Calculated properties

At the r²SCAN level, the Ni-B pair (Ni on Cu's site and interstitial B) in Cu in Fm-3m (108-site supercell, 1.84 Å apart, sharing 4 host neighbours, B beside 5 Cu) shows a shortest B-Cu interatomic distance of 1.95 angstrom.